| Formula | Space group | Functional | Volume per atom [A^3/atom] |
|---|---|---|---|
| TiRb$_{4}$O$_{4}$ | P-42$_{1}$c | r²SCAN | 21.2 |
| Sc$_{2}$CdSe$_{4}$ | Fd-3m | r2SCAN+rVV10 | 25.3 |